[Boltzmann transport at a constant relaxation time (r2SCAN's bands fitted to HSE06's, with spin-orbit coupling)] pyrite-type CdSe2, temperature: 300, bands: hse06, doping: 19: p-type Seebeck coefficient S (10¹⁹ cm⁻³, 300 K, CRTA) = 331 uV/K, m*_cond (10¹⁹ holes/cm³, 300 K) = 0.47 m_e, complexity factor at 300 K under 10¹⁹ cm⁻³ hole doping = 4.6, maximum p-type power factor at 300 K (τ = 10 fs) = 13.2 μW/(cm K²), best-axis power factor S²σ at optimal hole doping at 300 K for a relaxation time of 10 fs = 13.2 μW/(cm K²), peak σS² along the most favourable axis relative to σS² along the least favourable axis at equal p-type doping (300 K) = 1.0